Computed values

| formula | space group | system | functional | remark | result | observed |
|---|---|---|---|---|---|---|
| Sc5Ge2Te2 | Cmce, No. 64 | neutral Sc vacancy defect (14-fold site), supercell size: 36 atoms, reference: pure elements | r2SCAN+D3(BJ) | - | defect formation enthalpy ΔHf 1.61 eV | - |
| (001)-oriented MnFe2Pt8 surface | C2/m, No. 12 | t_film = 11.8 Å | HSE | - | work function Φ 4.85 eV | - |
| AgCu | P21/m | - | PET-OMat-S (machine-learned potential) | - | formation enthalpy 0.08 eV/atom | - |
| (001)-oriented AmI2 surface | P2_1/c, No. 14 | t_film = 7.6 Å | r²SCAN | doubtful: it includes the strain energy of another functional's geometry | surface energy 0.29 J/m² | - |
| HfIr3B4 | P6_3/m, No. 176 | - | GGA-PBEsol | - | D(E) averaged from about 0.4 eV below to about 0.4 eV above EF 0.264 states/eV per atom | - |
| Mg2SbAsSe6 | R3, No. 146 | - | rev-vdW-DF2 | - | optical absorption threshold at 10 per micron 1.344 eV; 589 nm reflectivity 33.71 %; refractive index n (λ = 589 nm) 2.967; extinction coefficient κ (λ = 589 nm) 1.472; refractive index n (λ = 193 nm) 1.942; extinction coefficient κ (λ = 193 nm) 1.914 | - |
| (110)-oriented HfTaC2 surface | P4/nmm, No. 129 | t_film = 6.8 Å | HSE | - | D(E) averaged from about 0.2 eV below to about 0.2 eV above EF 0.211 states/eV per atom | - |
| Sc3CuZn3Si2 | P-62m | (10-10) surface, 11.1 Å film | GGA-PBEsol | - | work function Φ 3.47 eV | - |
| (100)-oriented Ag2AlBO4 surface | I-4, No. 82 | t_film = 4.8 Å | HSE12s | - | ionization energy 6.05 eV | - |
| (11-20)-oriented Hf2TaC2N surface | P3m1, No. 156 | t_film = 8.0 Å | HSE | - | work function Φ 3.22 eV | - |
| BaRh2Cd | Pmmn, No. 59 | - | HSE | - | calculated band gap Eg 0.00 eV | - |
| Hf4Ti2Si3Ge | Amm2, No. 38 | - | LDA | doubtful: it includes the strain energy of another functional's geometry | formation enthalpy -0.82 eV/atom | - |
| InNiBi | F-43m, No. 216 | Al substitutional on Ni, 1 in every 8 substituted | GGA-PBEsol | - | D(E) averaged from about 0.4 eV below to about 0.4 eV above EF 0.470 states/eV per atom | - |
| Ca2Ir4ZnGa3 | P-4m2, No. 115 | - | HSE | - | elastic stiffness constant C33 168.4 GPa; elastic stiffness constant C44 34.95 GPa; Poisson's ratio (Voigt–Reuss–Hill average) 0.393 | - |
| Na3LuCl6 | R-3, No. 148 | neutral native Cl interstitial, supercell size: 30 atoms, reference: pure elements | AM05 | doubtful: it includes the strain energy of another functional's geometry | defect formation enthalpy ΔHf 0.93 eV | - |
| Ba3CaMg2 | P4/mmm | - | LDA | - | D(E) averaged from about 0.2 eV below to about 0.2 eV above EF 1.110 states/eV per atom | - |
| Ga6As5Sb | P3m1 | Ge substituting for Sb, 1 in 4 | GGA-PBEsol | doubtful: the moment doesn't fit the electron count, so bands are partly filled on this k-mesh | total spin magnetic moment of the cell 0.555 μB; maximum local spin moment 0.057 μB | - |
| B5P2AsSb2 | R3m, No. 160 | Sn substitutional on Sb (site 2 of 2), 1 in every 6 substituted | GGA-PBEsol | doubtful | total spin magnetic moment of the cell 0.147 μB; maximum local spin moment 0.009 μB | - |
| Ba2CuGe3 | Fmmm, No. 69 | neutral Ba vacancy defect (next to 4 Cu and 8 Ge), supercell size: 24 atoms, reference: pure elements | PET-MAD-S 1.6 (machine-learned potential) | - | defect formation enthalpy ΔHf 3.21 eV | - |
| Ga2BP3 | P3m1, No. 156 | neutral B vacancy defect (site 1 of 2), periodic cell with 48 atoms | MS1 | doubtful: the moment doesn't fit the electron count, so bands are partly filled on this k-mesh | total spin magnetic moment of the cell 0.556 μB; maximum local spin moment 0.066 μB | - |
| Na2MgZrSe4 | P2/m | - | TM | - | formation enthalpy -1.35 eV/atom | - |
| Lu2Ge2O7 | C2/m, No. 12 | - | mBEEF | - | formation enthalpy -2.87 eV/atom | - |
| (010)-oriented Ga3AlN2As2 surface | Cm, No. 8 | t_film = 8.9 Å | r²SCAN | - | calculated band gap Eg 0.54 eV | - |
| Al4PAs3 | Pm, No. 6 | neutral As vacancy defect (site 3 of 3), supercell size: 32 atoms, reference: pure elements | LAK | doubtful: it includes the strain energy of another functional's geometry | defect formation enthalpy ΔHf 4.47 eV | - |
| TiCl2 | R3m, No. 160 | - | rVV10 | doubtful | direction-averaged hole mass mh (harmonic mean) 1.469 m_0 | - |
| (10-11)-oriented Ru2IrO6 surface | P-3m1, No. 164 | t_film = 11.2 Å | r²SCAN | - | mean nearest-neighbour distance 2.056 Å; slab thickness between the outermost nuclei 10.10 Å; minimum nearest-neighbour distance 2.031 Å | - |
| Ti3N | R-3c, No. 167 | - | GGA-PBEsol | - | atomic volume 13.4 Å3/atom | - |
| SnGeTe2 | Cmcm, No. 63 | - | revTPSS | - | calculated band gap Eg 0.00 eV | - |
| (100)-oriented V2O3 surface | C2/m, No. 12 | t_film = 9.9 Å | r²SCAN | - | work function Φ 4.91 eV | V2O3 (R-3c): work function 4.9 eV (average for clean surface) |
| rocksalt YSe | - | - | r²SCAN | - | D(E) averaged from about 0.2 eV below to about 0.2 eV above EF 0.492 states/eV per atom; average band velocity magnitude at EF 8.554 10⁵ m/s | - |
| (110)-oriented WAlO4 surface | C2/m, No. 12 | t_film = 9.7 Å | HSE | - | electron affinity 3.84 eV | - |
| Hf3S4Te2 | C2/m, No. 12 | - | HSE06+D3(BJ) | doubtful: it includes the strain energy of another functional's geometry | formation enthalpy -1.53 eV/atom | - |